DFT results

## trigonal Mg<sub>2</sub>ZnSb<sub>2</sub> (01-11) surface [P3m1, #156], outermost layer Sb, subsurface Zn, from the bulk band edges
DFT (r2SCAN) results
electron affinity: 4.98 eV